First-principles data

hexagonal perovskite NiBaO3
functional: r²SCAN+rVV10
theoretical largest energy gap near the Fermi level: 1.638 eV
theoretical energy gap between occupied and unoccupied states: 1.638 eV

TiGeO4 (space group No. 18), substitutional Si impurity at the Ge site, 1 in 8
functional: DFT-HSE06
remark: doubtful: the cell isn't fully relaxed
theoretical largest energy gap near the Fermi level: 3.816 eV
theoretical energy gap between occupied and unoccupied states: 3.816 eV